First-principles data

r2SCAN+SOC predicts that the point defect Sb(Sc) in ScZrS (P4/nmm) (substitution level 1/8) has a substitution energy of 1.63 eV.
HSE06+D3 gives a two-dimensional (2D) nanosheet of Ca2CdI6 (P-31m) (number of layers: 2) a cleavage energy of 0.12 J/m².
PBEsol gives the neutral point defect V(Al) (site 3 of 4) in Al (P31m) (supercell size: 54 atoms) a density of states within about 0.4 eV of the Fermi level of 0.451 states/eV per atom.
r2SCAN predicts that a (100)-oriented slab of SrZnAsF (approximately 8 Å thick, with Bi on the outermost As sites) has an ionization potential of 2.86 eV.
r2SCAN gives the neutral point defect B(i) in YRhAu2 (P4/mmm) (relative to the pure elements, supercell of 32 atoms) a formation energy of 1.10 eV.
BEEF-vdW predicts that the neutral point defect V(Ir) in Ca2Ir3Si (R-3m) (relative to the pure elements, supercell of 24 atoms) has a formation energy of 1.38 eV.
r2SCAN predicts that the (001) surface of Zr4TiC5 (I4/mmm) (11.5 Å film) has a density of states within about 0.2 eV of the Fermi level of 0.141 states/eV per atom.
r2SCAN+rVV10 gives a CoPS(010) slab (P21/c) (film thickness 13.4 Å) an electron affinity of 4.91 eV.
HSE06 gives a Ta3Nb4Co6(10-11) slab (R-3m) (film thickness 8.4 Å) a calculated band gap of 0.00 eV.
PBEsol gives a Co2ZnAl3(110) slab (P4/mmm) (film thickness 4.0 Å) a largest spin moment on one atom of 0.561 μB.
r2SCAN predicts that the point defect F(C) in tetragonal YC2 (I4/mmm) (substitution level 1/16) has a substitution energy of -2.29 eV.
PET-OMat-S (machine-learned potential) gives a V2Sn(110) slab (I4/mmm) (film thickness 4.6 Å) a surface energy of 1.17 J/m².
HLE17 gives CeNiBi (F-43m) a net magnetic moment of 0.36 μB per atom.
HSE06 predicts that the point defect Rb(Ba) (site 1 of 2) in Ba4GaTaO8 (Cmmm) (with 12.5% rubidium) has a calculated widest gap near the Fermi level of 3.484 eV, a calculated gap between filled and empty levels of 1.419 eV, a net spin moment of the cell of 1 μB and a largest spin moment on one atom of 0.832 μB.
BLYP predicts that Y3Sc4N7 (I4mm) has a calculated gap between filled and empty levels of 0.193 eV.
HSE06 predicts that Mn substituting for Ni in IrNi3Si4 (R3) (1 in 12) has a density of states within about 0.4 eV of the Fermi level of 0.209 states/eV per atom.
PET-OMat-S (machine-learned potential) gives the point defect Ti(Cr) in Zr2CrZn (P4/mmm) (substitution level 1/8) a substitution energy of -0.15 eV.
r2SCAN+rVV10 predicts that a Ru2PtNiAl4(110) slab (P4/mmm) (film thickness 10.6 Å) (remark: doubtful) has a density of states within about 0.2 eV of the Fermi level of 0.427 states/eV per atom.
HSE06 predicts that the (001) surface of MnNiGe (Pnma) (7.0 Å film) has a work function of 4.41 eV.
r2SCAN+rVV10 gives the neutral point defect Ag(Pt) in ScPt2Ag (I4/mmm) (relative to the pure elements, supercell of 32 atoms) a formation energy of 1.08 eV.
PBEsol gives the (010) surface of HfPtSi (P21/m) (7.8 Å film) a surface energy of 2.50 J/m².
PBEsol+DMFT predicts that a MoMn2Al(110) slab (Fm-3m) (film thickness 8.2 Å) has a largest lasting moment of a d shell in the paramagnet of 3.321 μB and a largest instantaneous moment of a d shell of 3.530 μB.
B1WC gives ordered BaS0.8Te0.2 (Immm) a calculated band gap of 2.61 eV.
PBEsol gives the point defect Zn(Co) in L21 FeCo2Ga (with 25% zinc) a density of states within about 0.4 eV of the Fermi level of 0.666 states/eV per atom, a spin polarisation near the Fermi level of -44.06 %, a net spin moment of the cell of 8.835 μB and a largest spin moment on one atom of 2.654 μB.